Computed values

atomic fluorine occupying a subsurface interstice of nickel/silicon-terminated NiSi(010) (lattice axes b < a < c, F coverage 5.2 nm⁻² (3 atoms per cell), most weakly bound adatom in its most stable site up to 2.15 Å deep, other adatoms remaining on the surface) was studied in rev-vdW-DF2 (remark: a host atom moved far off its site; metastable, as a structure with a displaced host atom lies lower), where its height of F above the clean surface's top atoms equals -1.61 Å, its distance from F to the nearest Si equals 1.69 Å, its distance from F to the nearest other F of the layer equals 4.48 Å and its Bader charge of F equals -0.91 e. the transition state for diffusion of F into the Co/Si-terminated CoSi2(110) surface (the most weakly bound atom of an adsorbed layer of 9.9 F atoms/nm² (8 per cell), with the others left on the surface, between its most stable site on the surface and that up to 2.15 Å deep) was studied in rev-vdW-DF2 (remark: the layer reconstructs the surface, and other reconstructions may be lower; the saddle leads to a state with another adatom moved), where its height of F above the clean surface's top atoms equals -1.62 Å, its distance from F to the nearest Si equals 1.71 Å, its distance from F to the nearest Co equals 1.95 Å, its distance from F to the nearest other F of the layer equals 3.83 Å and its Bader charge of F equals -0.89 e. Within rev-vdW-DF2, atomic F on the Mo/Si-terminated tetragonal MoSi2(110) surface (F at its most stable site, 1.9 atoms/nm²) is found to have a height of F above the clean surface's top atoms of 2.02 Å, a distance from F to the nearest Mo of 1.95 Å and a Bader charge of F of -0.65 e.